| crystal | case | method | Cl-Zn separation at the saddle point (bond formed in the reaction) [Å] | P-O separation at the saddle point (bond formed in the reaction) [Å] | r(P-Cl) at the TS, bond broken [Å] | lower bound on ν‡, the imaginary frequency at the saddle point [cm^-1] |
|---|---|---|---|---|---|---|
| clean wurtzite ZnO(10-10) surface | ligand transfer O* + POCl3 → O-POCl2* + Cl*, which hands Cl to a top Zn atom (originally bonded to 3 O), 1.34 nm^2 surface supercell | r2SCAN+rVV10 | 3.20 | 2.31 | 2.03 | 120 |